DFT results

Q: What does PBE0-D3(BJ)//ωB97X-D3(BJ) give for gaseous Rh(CO)(PF3)⁺ (singlet, cation of: carbonyl(trifluorophosphine)rhodium)?
A: The E<sub>el</sub>(S = 1) − E<sub>el</sub>(S = 0) is 0.31 eV.

Q: What does LAK on r²SCAN geometries give for an O atom (bonded to 2 In and 1 Ga; 3.35 Å from the defect) at an O vacancy holding one H (charge -1; as H on metal; the missing O was bonded to 1 In, 2 Ga and 1 Zn; nearest metals Zn at 1.6 Å, In at 2.0 Å, Ga at 2.3 Å, In at 3.2 Å and Ga at 3.4 Å) in InGaZnO<sub>4</sub> (amorphous, low density, 5.24 g/cm³) (remark: such values missed their lab check; a learned potential made the glass; it may ionize in a larger cell; metals trap two of the electrons, and in HSE06 such forms are almost never as stable as charge +1)?
A: The oxygen-17 quadrupolar coupling C_Q is 5.75 MHz.

Q: What does r²SCAN ΔSCF on r²SCAN+rVV10 geometries give for a surface Ru atom (bonded to 9 Ru, and to S of the adsorbate; 0.1 Å above the adsorbate-free surface's top heavy atom; one of 2 alike) beside intact adsorbed H2S on bare Ru(0001) (coverage 0.99 per nm²) (remark: at best metastable, as a reacted form is lower)?
A: The Ru 3d5/2 BE (vs. E<sub>F</sub>, one-point calibration to experiment) is 279.74 eV, the Ru 3d5/2 chemical shift referenced to the substrate's own Ru 3d5/2 line is -0.26 eV, the initial-state contribution to the Ru 3d5/2 core-level shift relative to the substrate peak is -0.25 eV and the final-state (screening) contribution to the Ru 3d5/2 binding energy shift from the substrate line is -0.01 eV.

Q: What does HSE06 + transition-state theory with a kT/h prefactor give for an O vacancy near the interface of amorphous SiO2 on amorphous InGaZnO4 (3.1 Å into the amorphous InGaZnO4 from interface 2, total charge +2, reaction: H in the O vacancy + H on a nearby anion → the vacancy + H2) (remark: one path at one site in one model; the H2 is bound to the site; the reactants have a lower arrangement; not checked against measurements)?
A: The common logarithm of the forward rate coefficient in s⁻¹, with zero-point correction, at 125 °C is 0.0 and the common logarithm of the forward rate coefficient in s⁻¹, with zero-point correction, at 400 °C is 5.5.

Task: estimate the r²SCAN+rVV10 result for a capacitor at V = 0 (film: wurtzite AlN (0001), both electrodes: TiN (111) with N termination) (thickness 8 cation planes, B1-TiN strained in plane to the ferroelectric, atomically sharp interfaces, monodomain) (remark: not checked against measurements; an electrode reconstructed).
Answer: polarization along the film normal for the mid-film geometry at zero electric field, with respect to the layered hexagonal structure 136.3 μC/cm2 and out-of-plane lattice strain in the center of the film relative to bulk under the same in-plane strain 0.1 %

Q: What does RPBE//r²SCAN+rVV10 give for the etch step HF(g) → F (on 1 Zn) + H (on 1 O) (HF splitting its H-F bond, starting over Zn and O) on bare (10-10) surface of wurtzite ZnO (computational cell spanning 1.34 nm² in the surface plane) (remark: not checked against measurements)?
A: The energy change on forming the product from the separated reactants is -1.10 eV.

Q: What does rev-vdW-DF2 with HSE06 band edges give for Ta on Al's site in InAl7N8 (Cm) (an ordered alloy, on the 4b site with 4 N neighbours at a mean 1.90 Å, with the pure elements as reservoirs) (remark: not checked against measurements)?
A: The formation energy for E<sub>F</sub> in the middle of the band gap is 1.82 eV and the ground-state defect charge for E<sub>F</sub> − E<sub>V</sub> = E<sub>g</sub>/2 is 2 e.

Task: estimate the ωB97M-V//r²SCAN+rVV10 result for tricarbonyl(trimethylenemethane)ruthenium adsorbed on a full inhibitor layer of CF3COOH (bound by CF3COOH + OH* → C2O2F3* + H2O; 3.4 per nm²), less one molecule per cell, on a-SiO<sub>2</sub> with an OH site density of 4.1 sites/nm² (cell footprint 1.45 nm²) (remark: not checked against measurements; one patch of a glass that a learned potential made; the slab has a lower form).
Answer: E<sub>ads</sub> of the molecule (negative = bound) -0.67 eV

Task: estimate the CCSD(T)//ωB97X-D3(BJ) result for the reaction InCl<sub>2</sub>(OH<sub>2</sub>)(g) + e⁻ → InCl<sub>2</sub>⁺(g) + H<sub>2</sub>O(g) + 2e⁻ (remark: not checked against measurements).
Answer: thermochemical threshold at 0 K 8.73 eV

Q: What does HSE06 hybrid DFT give for V_O with 2 added F near the a-HfO<sub>2</sub>/a-In<sub>2</sub>O<sub>3</sub> interface (at a depth of 2.0 Å in amorphous HfO<sub>2</sub> from interface 1) (remark: one site in one model; not checked against measurements)?
A: The E<sub>bind</sub>(2 F) referenced to free atoms, positive for binding, q = 0 for both initial and final states is 10.62 eV.

Q: What does rev-vdW-DF2 with HSE06 band edges give for Br on the N site in wurtzite aluminum nitride (using elemental reference phases for the atomic chemical potentials) (remark: not converged with the cell's size; not checked against measurements)?
A: The formation energy for E<sub>F</sub> in the middle of the band gap is 5.44 eV and the ground-state defect charge for E<sub>F</sub> − E<sub>V</sub> = E<sub>g</sub>/2 is 2 e.

Q: What does r²SCAN+rVV10 give for lanthanum-doped ZrO<sub>2</sub> in the polar Pca2_1 phase, La on 6.25% of cation sites with compensating V_O on 1.56% of O sites ((111) film, ε<sub>xx</sub> = ε<sub>yy</sub> = -2%, single SQS cell (Zr<sub>30</sub>La<sub>2</sub>O<sub>63</sub>))?
A: The average Bader charge per La atom is 2.14 e, the average Bader charge per Zr atom is 2.68 e and the average Bader charge per O atom is -1.34 e.